According to r2SCAN+rVV10, antipolar o-HfO2 (Pbca) with Si substituted at 6.25% of the cation sites (in-plane lattice fixed to the polar phase's (001) plane at +2% biaxial strain, most stable orientation of this phase, one Hf30Si2O64 special quasirandom structure) has a mean Bader charge on Si atoms of 3.26 e, a mean Bader charge on Hf atoms of 2.73 e and a mean Bader charge on O atoms of -1.38 e.